Calculated properties

Q: What does DFT-HSE06 give for near-interface V_O, SiO2 on Si-strained Si0.75Ge0.25(110) (at a depth of 2.6 Å in amorphous SiO2 from interface 2, 2-fold coordinated by Si) (remark: one site in one model; one charge is only metastable; the carrier is trapped on other atoms nearby; its rebonding leaves an atom further out short of a bond; this method missed its lab check)?
A: The ε(+1/0) − E_VBM, Si0.75Ge0.25 is -1.31 eV, the CTL (+1/0) depth below the Si0.75Ge0.25 CBM is 2.20 eV, the thermodynamic transition level ε(+1/0) relative to the valence band maximum of amorphous SiO2 is 2.56 eV and the conduction band minimum of amorphous SiO2 minus the (+1/0) charge transition level is 4.92 eV.